PBE+D3(BJ) predicts that InGa3SeS3 (P3m1) (-3% uniaxial strain along [0001]) has a calculated band gap of 0.86 eV.
vdW-DF2 predicts that L11 NiCu (R-3m) has a calculated band gap of 0.00 eV.
GGA-PBEsol gives RuFe2Pd (P4/mmm, No. 123) (remark: doubtful) an electronic DOS in a window of about ±0.4 eV centered on the Fermi energy of 1.241 states/eV per atom and a maximum local spin moment of 2.849 μB.
PET-MAD-S 1.6+D3(BJ) (machine-learned potential) gives InGaS2 (P-6m2, No. 187) a volume per atom of 23.8 Å³/atom.
GGA-PBE gives 19H-silicon carbide (P3m1, No. 156) ((0001) plane strained biaxially by +2.4%) a hole effective mass mh* harmonically averaged over directions of 0.530 m₀ and an average in-plane stress (tensile positive) of 12.55 GPa. In experiments on SiC (6H, P63mc), the hole mass is 1 m_e (p-type, Hall measurements).
HSEsol predicts that In5AlN4P2 (Cm, No. 8) (uniaxial strain ε = +3.6% along [100]) has a calculated band gap of 0.00 eV.
GGA-PBEsol gives Ni3Pd (P-6m2, No. 187) a ΔEf of 0.11 eV per atom.
GGA-PBE predicts that TiNb3Co8 (P-4m2, No. 115) has an electronic DOS in a window of about ±0.4 eV centered on the Fermi energy of 1.546 states/eV per atom, a spin polarization near the Fermi level of -11.09 % and a maximum local spin moment of 0.456 μB.